Computed values

laitakarite (Bi4Se3) in R-3m, no. 166, hole carriers by HSE06 with spin–orbit coupling → highest power factor over relaxation time (300 K) 5.2 ×10¹⁰ W/(m K² s)